| Compound | Space group | System | Functional | True tensile stress (at 18% tensile strain) [GPa] | True tensile stress (at 21% tensile strain) [GPa] | True tensile stress (at 24% tensile strain) [GPa] | True tensile stress (at 27% tensile strain) [GPa] | True tensile stress (at 30% tensile strain) [GPa] | True tensile stress (at 33% tensile strain) [GPa] |
|---|---|---|---|---|---|---|---|---|---|
| cubic AlCo | Pm-3m, No. 221 | under uniaxial strain perpendicular to (111), in-plane lattice parameters fixed | RPBE | 28.0 | 28.7 | 29.1 | 29.2 | 29.1 | 28.8 |